PBEsol on HSE06 geometries gives interstitial H (charge +1; 1.7 Å into the Si from the interface; nearest its centre are H at 0.0 Å, Si at 1.6 Å and Si at 1.6 Å) in a stack of SiO2 on Si(110) (remark: atoms' shifts narrowly missed their lab check; one small model of the interface) a defect-induced chemical shift of the silicon 2p binding energy (initial state, one atom, lower-valued of 2 environments at 1.6 Å from the defect centre) of 1.15 eV, a defect-induced Si 2p core-level binding energy shift (initial-state approximation, single atom at 1.6 Å from the defect centre, higher-valued of 2 groups there) of 1.25 eV, a defect-induced O 1s BE shift in the initial-state approximation (one atom, 2.5 Å from the defect center) of 0.86 eV, a defect-induced O 1s BE shift in the initial-state approximation (one atom, 2.6 Å from the defect center) of 0.88 eV, a defect-induced Si 2p BE shift in the initial-state approximation (one atom, 2.7 Å from the defect center) of 0.48 eV and a defect-induced Si 2p BE shift in the initial-state approximation (one atom, 2.9 Å from the defect center) of 0.50 eV.